Formula  Symmetry  Method  B0 [GPa]
SnSb2O6  C2/c  PET-OMAD-S (machine-learned potential)  96
MgHg3S4  P-43m  DFT (r2SCAN)  59
Zn8SeTe7  P3m1  DFT (PBEsol)  51
Pb2SnF8  C2/m  DFT (PBEsol)  48